First-principles data

La3Ca2N4(101) slab [C2/m] by DFT (r2SCAN) => surface energy 0.58 J/m2
Ir3RuY2(12-32) slab [R-3m] by DFT (r2SCAN) => surface energy 2.19 J/m2
GaBS2 [P63mc], (10-13) surface by r2SCAN+rVV10 (remark: may be polar) => surface energy 0.52 J/m2
GaNi20Ge2B6(111) slab [Fm-3m], no spin by DFT (r2SCAN) => surface energy 2.01 J/m2